Calculated properties

With r²SCAN, we obtain for S at the Σ3 (112)[1-10] symmetric tilt grain boundary in fcc Cu (substituting on the most open Cu site, one solute atom per 0.63 nm²) (remark: this method missed its lab check) a segregation energy relative to a substitutional site in bulk Cu (negative = favorable segregation) of -0.24 eV.

Calculations on the gas-phase reaction Si(CH3)3(N(C(CH3)(NCH3))(CH3)) → CH3NC(CH3)NCH2 + SiH(CH3)3 with CCSD(T)//PBE0-D3(BJ) (remark: the same calculation in ωB97M-V missed its lab check on main-group barriers) yield a ΔH‡_298 (single step) of 310.0 kJ mol⁻¹.

With LDA, we obtain for Gd/Nb co-substituted Hf₀.₅Zr₀.₅O₂ (monoclinic, P21/c) with cation fractions of 12.5% and 12.5%, respectively (stress-free, one quasi-random Hf12Zr12Gd4Nb4O64 cell) a tr(ε^S)/3 (static, relative) of 20.2, a minimum principal value of the static relative permittivity tensor at fixed strain of 16.1, an intermediate principal static dielectric constant (strain-clamped) of 21.2 and a largest principal static relative permittivity ε^S of 23.4.

With LDA, we obtain for polar Pca2₁ HfO₂ containing Nd on 6.25% of cation sites together with compensating O-site vacancies on 1.56% of O sites (stress-free, one quasi-random Hf30Nd2O63 cell, uniform polarization reversal through the tetragonal structure) (remark: not checked against measurements; the tetragonal structure is distorted) an energy barrier to polarisation reversal, ΔEb of 49.6 meV per formula unit, an end-point energy difference of the switching path (final minus initial) at fixed dopant arrangement of 32.4 meV per formula unit and a c-axis spontaneous polarization, half the polarization change on switching of 51.0 μC/cm2.

With r2SCAN-D4/SMD//B3LYP-D4 with no outer waters, we obtain for the aqueous conversion of [InF(H2O)5]²⁺ (octahedral, singlet) to [InF(H2O)6]²⁺ (pentagonal bipyramidal, singlet) (balanced by liquid water) (remark: not checked against measurements) a standard Gibbs energy difference (products − reactants) at 25 °C of 16.4 kJ mol⁻¹.

Calculations on an orthorhombic (Pca2_1) Hf₀.₅Zr₀.₅O₂(001) ferroelectric capacitor with Hf-terminated HfN(111) electrodes at zero bias (8 cation planes thick, ordered alloy, rock-salt HfN strained to fit the film, abrupt single-domain model, polarization counted from cubic fluorite) with HSE06 band edges on the r2SCAN+rVV10 line-up (remark: this method missed its lab check; the electrode is strained by up to 5.3%; the film became distorted at an interface) yield a Φn (P pointing away from the interface) of 1.29 eV, an electron injection barrier at the electrode to which the polarization points of 0.95 eV, a φBp at the interface where P points from the electrode into the film of 4.45 eV and a hole Schottky barrier height with polarization pointing toward the interface of 4.79 eV.

With B2GP-PLYP-D3(BJ)//ωB97X-D3(BJ), we obtain for the gas-phase dissociative electron attachment e⁻ + IrClBr3 → IrBr3 + Cl⁻ (remark: not checked against measurements; a ground state's spin is unsure) a minimum energy thermochemically required for the reaction at 0 K of -1.11 eV.

With scalar-relativistic Hartree-Fock, we obtain for an isolated pair of neutral Co and Sn atoms (lowest electronic state found, relative to the separate atoms) (remark: not checked against measurements) a pair potential V(r) at r = 0.7 Å of 634.7 eV, a pair potential V(r) at r = 0.8 Å of 391.2 eV, a pair potential V(r) at r = 0.9 Å of 251.1 eV, a pair potential V(r) at r = 1 Å of 162.7 eV, a pair potential V(r) at r = 1.1 Å of 105.7 eV and a pair potential V(r) at r = 1.2 Å of 69.48 eV.

With r2SCAN ΔSCF, we obtain for an O atom (neighbours Ga at 1.87 Å (which has 4 O), In at 2.20 Å (5 O), In at 2.26 Å (3 O), In at 2.43 Å (6 O); 3.08 Å from the defect) at an O vacancy (charge 0; the missing O was bonded to 2 In and 1 Zn; nearest metals In at 1.3 Å, In at 2.2 Å, Zn at 2.8 Å, Ga at 3.2 Å and In at 3.5 Å) in amorphous In-Ga-Zn-O (In:Ga:Zn = 3:1:1) (remark: not checked against measurements; a learned potential made the glass; includes a lasting rearrangement of the glass) an O 1s XPS binding energy shift vs. the mean over O atoms in the defect-free film of 0.57 eV.

Calculations on the reaction star-C4* → CCC* + C* on Si-terminated MnP-type RhSi(011) (axes b < a < c) (star-C4: three bare carbon atoms around a fourth) with harmonic transition-state theory on r2SCAN+rVV10//rev-vdW-DF2 (remark: the same calculation in rev-vdW-DF2 missed its lab check on barriers) yield a log10 of the forward rate coefficient in s⁻¹ at 200 °C of 2.7, a log10 of the forward rate coefficient in s⁻¹ at 300 °C of 4.6, a log10 of the forward rate coefficient in s⁻¹ at 400 °C of 5.9 and a log10 of the backward rate constant in site⁻¹ s⁻¹ at 300 °C and unit coverages of -0.2.

Calculations on Cl-substituted, OH-terminated amorphous Al₂O₃ (rearranged, 5.4 OH nm⁻² replaced) (1.11 nm² cell) with r2SCAN+rVV10 (remark: a rebuilt layer, which a real surface needn't reach; one patch of a glass that a learned potential made) yield a highest occupied state of the slab's upper half relative to the vacuum level of -8.02 eV and a lowest unoccupied eigenvalue of the upper half of the slab, aligned to the vacuum level of -3.75 eV.

Calculations on a Ru atom (in C8H10O2Ru; bonded to 6 C, and to 2 W of the surface) of reacted tricarbonyl(2,3-dimethylbutadiene)ruthenium (split into C8H10O2Ru (on W) and CO (on W)) on clean W(110) (coverage 0.88 per nm²) with RPBE ΔSCF on r2SCAN+rVV10 geometries (remark: not checked against measurements; other products may be lower; less sure for a transition metal in a compound) yield a core-level Ru 3d5/2 binding-energy shift (relative to Ru bonded to 7 C in gaseous Ru(dmbd)(CO)3, after adding the adsorbate-free surface's work function) of -2.17 eV.

With r2SCAN+rVV10, we obtain for 1T-PtSe₂ monolayer, free-standing, with adjacent upper-face and lower-face Se vacancies at minimum separation and one Ni atom (where it lands) (remark: this method missed its lab check) a perpendicular distance from the mid-plane of the sheet of 1.23 Å.

Calculations on HfO₂:Al (monoclinic P21/c, Al = 6.25% of cations, compensating V_O = 1.56% of O sites, adjacent cation planes ⊥ polar-phase b filled sequentially with Al) (stress-free, Hf30Al2O63 cell) with r²SCAN (remark: not checked against measurements) yield a mean optical dielectric constant of 4.44.

With r²SCAN, we obtain for an O atom (of a hydroxyl; neighbours In at 2.17 Å (which has 6 O), In at 2.37 Å (6 O), In at 2.45 Å (5 O); H at 0.976 Å; 0.98 Å from the defect) at an O vacancy holding two H (charge +2; as one H on metal and a hydroxyl; the missing O was bonded to 4 In; nearest metals In at 2.0 Å, In at 2.3 Å, In at 2.4 Å, In at 3.0 Å and In at 3.7 Å) in In₂O₃ in the amorphous phase (remark: such values missed their lab check; a learned potential made the glass) a ¹⁷O quadrupole coupling constant (C_Q) of -5.39 MHz and a η (EFG) of 0.31.

Calculations on thermal ALD of RhAl on Al/Rh-terminated RhAl(110) from Rh(acac)3, then Al(CH3CH(CH2)CH3)3 (doses: 10 Pa for 2 s then 100 Pa for 10 s, with 5 s purges, acac: acetylacetonate) with a mean-field microkinetic model on r2SCAN+rVV10//rev-vdW-DF2 (worse than guessing on published processes) (remark: this model missed its lab check; the model has no sink for the precursor's carbon, so any that stays limits growth; no growth of RhAl, with solid Al2O3 favoured; that may be false, as this functional puts deposition too far uphill; not yet steady) yield a net number of Al atoms deposited per unit area per cycle at 200 °C of 0.00 atoms/nm² and a net number of Rh atoms deposited per unit area per cycle at 200 °C of 0.00 atoms/nm².

Calculations on a Cl atom (in Cl3Si; bonded to Si; one of 3 alike) of the adsorbed product of the step N-H* + SiCl4 → N-SiCl3* + HCl on β-Si₃N₄ (0001) facet functionalized with NH₂ at 6.0/nm² and NH at 6.0/nm² (coverage 0.67 per nm²) with PBEsol ΔSCF on r2SCAN+rVV10 geometries (remark: not checked against measurements; the product may have lower forms) yield a Cl 2p3/2 core-electron binding energy shift (ΔCEBE) relative to Cl bound to Si in an isolated SiCl₄ molecule of -2.17 eV.

With r²SCAN, we obtain for a Zn atom (bonded to 4 O; 3.71 Å from the defect) at an O vacancy (charge 0; the missing O was bonded to 2 Ga and 1 Zn; nearest metals Ga at 1.5 Å, Ga at 1.6 Å, Zn at 1.9 Å, Zn at 3.1 Å and Ga at 3.7 Å) in amorphous InGaZnO₄ with a low mass density of 5.24 g cm⁻³ (remark: not checked against measurements; a learned potential made the glass; with the core hole its sign may differ) an initial-state chemical shift of the Zn 1s binding energy from its mean in the defect-free film of -0.06 eV and a Zn 1s binding energy shift in the initial-state approximation, relative to the same atom without the defect of 0.00 eV.

With r2SCAN+rVV10, we obtain for polar orthorhombic (Pca21) HfO2 with Al on 6.25% of the cation sites, compensating vacancies on 1.56% of the O sites and uncompensated vacancies on 1.56% of the O sites (stress-free, one quasi-random Hf30Al2O62 cell, uniform polarization reversal with oxygen crossing the cation planes, through Pbcm) a V‡ per cation site of 31.95 Å^3 and a computed band gap (at the transition state) of 1.55 eV.

With r2SCAN+rVV10, we obtain for polar orthorhombic (Pca21) ZrO2 with Sb on 18.8% of the cation sites and compensating vacancies on 4.69% of the O sites (stress-free, one quasi-random Zr26Sb6O61 cell) a volume per cation of 35.03 Å^3 and an average anion off-centering along the polar direction, relative to the fluorite sites of 0.238 Å.

Calculations on a Ga atom (neighbours O at 1.82, 1.84, 1.85 and 1.86 Å; nearest metal Zn at 2.75 Å) in amorphous In-Ga-Zn-O (In:Ga:Zn = 2:2:1) (defect-free, quenched sample 6) with r²SCAN (remark: not checked against measurements; a learned potential made the glass) yield an initial-state chemical shift of the Ga 1s binding energy from its mean in the defect-free film of 0.24 eV.

With PBEsol ΔSCF on HSE06 geometries, we obtain for an O atom (bonded to 3 Al at 1.72 to 1.93 Å; 3.0 Å from the defect's centre; 5.4 Å into the amorphous Al2O3 from the interface at the Ga face (0001) of Al0.25Ga0.75N) at an O vacancy (charge +2; 4.8 Å into the amorphous Al2O3 from the interface at the Ga face (0001) of Al0.25Ga0.75N) in a stack of Al₂O₃/Al₀.₂₅Ga₀.₇₅N(0001) (remark: atoms' shifts narrowly missed their lab check; one small model of the interface; the glass has partly ordered; includes a wider rearrangement of the stack) an oxygen 1s binding energy minus its average over the interior of the amorphous Al₂O₃ lacking the defect of 1.59 eV, an O 1s core-level shift in the initial-state approximation, relative to the average for atoms inside the amorphous Al₂O₃ in the absence of the defect of 1.47 eV and an O 1s final-state shift, referenced to the mean peak position in the interior of the pristine amorphous Al₂O₃ of 0.12 eV.

Calculations on the RuI(CO)₂ + I channel of gas-phase RuI₂(CO)₂ dissociation with ωB97M-V//ωB97X-D3(BJ) (remark: not checked against measurements) yield a BDE(0 K) of 1.91 eV.

With PBEsol ΔSCF on r2SCAN+rVV10 geometries, we obtain for an N atom (bonded to 2 H and C, and to Si of the surface; donating an H bond to Cl) of intact adsorbed BuNH2 on Cl-covered Si(100)-p(2×1) with all dimers doubly occupied (one Cl per dimer Si) (coverage 0.85 per nm²) (remark: not checked against measurements) a core-level N 1s binding-energy shift (relative to N bonded to 2 H and C in gaseous BuNH2) of 1.31 eV.